Simulation summary

With r²SCAN+rVV10, we obtain for Pm-3m ScAl3(100) on Fm-3m Cu(100), fit 2 a separation work of 3.25 J m⁻², a shortest film–substrate distance of 2.42 Å and a contact potential Vc of -0.201 eV.
With r²SCAN+rVV10 with HSE06 band edges, we obtain for TiO₂(100) (P4₂/mnm) covered by NiSi₂(110) (Fm-3m) (remark: this method failed a lab check: a barrier's change between two metals on one substrate) an n-type SBH of 0.473 eV and a p-type SBH of 2.90 eV.